Calculated properties

Formula & Symmetry & System & Theory & Remark & Result \\
\hline
amorphous SiO$_{2}$ with 4.1 OH per 100 Å² of surface & - & reaction O-H* + Hf(OiPr)4 → O-Hf(OiPr)3* + iPrOH (Hf(OiPr)4 = tetraisopropoxohafnium) at a full inhibitor layer of acetic acid (bound by AcOH + OH* → C2H3O2* + H2O; 3.4 per nm²), less one molecule per cell,, 1.45 nm² supercell & HSE06-D3(BJ)//r2SCAN+rVV10 & not checked against measurements; one patch of a glass that a learned potential made; the separated products may be too high; the slab has a lower form & reaction energy (from the separated reactants to the separated products) -0.99 eV \\
Mn solute at the Σ5(210)[001] STGB in bcc Mo & - & 1 solute atom per 0.89 nm² & r2SCAN & not checked against measurements; the fracture surfaces are metastable & free-surface segregation energy from a substitutional site in bulk Mo (negative if bound) (solute at its most stable site on either fracture surface) -1.39 eV \\
initially clean Ru(0001) after adsorption of 1.3 H atoms per nm² & - & reaction 1/2 H2(g) → H(surface), 0.76 nm² surface cell & r2SCAN+rVV10 & this method missed its lab check & mean reaction energy (from zero up to this coverage) -0.71 eV \\
W in place of one Mo atom 0.6 Å below the Si-terminated Mo3Si(110) surface & - & - & BEEF-vdW on rescaled rev-vdW-DF2 geometries & the same calculation in rev-vdW-DF2 missed its lab check on pure metals & substitution energy (W taken from solid W, Mo returned to solid Mo) 0.41 eV; segregation energy (from the like site 4.1 Å deep, negative if this site is favored) 0.05 eV \\
clean a-Al$_{2}$O$_{3}$ & - & reaction AlCl3(PMe3)2* + 3 H* (on O) → Al vacancy holding 3 H + AlCl3(PMe3)2(g) at a top Al atom (originally bonded to 3 O), 1.11 nm² surface cell & RPBE//r2SCAN+rVV10 & not checked against measurements; a state may be metastable; one patch of a glass that a learned potential made & desorption energy of the etch product -0.42 eV \\
aqueous oxidation of the Si-Si bond of SiH-Si across the dimer of a nine-atom cage cut from Si(100) and capped with H (a cluster model of silicon) by peracetic acid & - & 3 additional explicit water molecules, 1 M etchant, single-step oxidation & r2SCAN-D4/SMD//B3LYP-D4 & this method missed its lab check; the change with temperature is unreliable & log10 of the Eyring rate per bond in s⁻¹ (80 °C, 1 mol/L of etchant) 0.5 \\
reaction cyclo[CCHCHCHCH]* → CHCHCHCHC* on Si-terminated C54-TiSi2(111) & - & - & optB88-vdW//rev-vdW-DF2 & not checked against measurements; the surface itself rearranges & reaction energy (each species adsorbed separately) -0.12 eV \\
layered hexagonal (held flat) AlN with B on 8.33% of the cation sites & - & clamped to the wurtzite phase's (0001) plane at -3% biaxial strain, one quasi-random Al44B4N48 cell & r2SCAN & not checked against measurements & lattice constant a 2.973 Å; lattice constant c 5.061 Å \\
LuSi & Cmcm & Lu vacancy & r2SCAN & not checked against measurements & migration volume (along b) 11.5 Å³; Vineyard attempt frequency (along b) 14 THz; magnitude of the saddle's imaginary frequency (along b) 2.5 THz \\
tetragonal polymorph of HfO$_{2}$ (P42/nmc) with carbon replacing 3.12% of the host cations & - & no applied stress, one SQS realization with cell contents Hf$_{31}$CO$_{64}$ & r2SCAN & the same calculation in r2SCAN+rVV10 missed its lab check; the tetragonal cell is distorted, and is tetragonal only on average & mean static permittivity (at fixed strain) 29.7; lowest principal static permittivity (at fixed strain) 18.9; middle principal static permittivity (at fixed strain) 32.8; highest principal static permittivity (at fixed strain) 37.3 \\
h-BN-like layered hexagonal ZnO (layers held flat) & - & cell relaxed to zero stress & r2SCAN+rVV10 & not checked against measurements & energy relative to the wurtzite phase 107.6 meV per formula unit \\
gaseous Mo(CO)2(NH3) & - & name: amminedicarbonylmolybdenum & binary-encounter-Bethe (BEB) theory on Hartree-Fock orbitals with an ωB97M-V threshold & not checked against measurements; Hartree-Fock's electronic state may differ from DFT's; a ground state's spin is unsure & electron-impact ionization rate coefficient (Maxwellian electrons, kT = 2 eV) 2.5e-15 m³/s; electron-impact ionization rate coefficient (Maxwellian electrons, kT = 3 eV) 1.1e-14 m³/s; electron-impact ionization rate coefficient (Maxwellian electrons, kT = 5 eV) 4.1e-14 m³/s; electron-impact ionization rate coefficient (Maxwellian electrons, kT = 10 eV) 1.5e-13 m³/s \\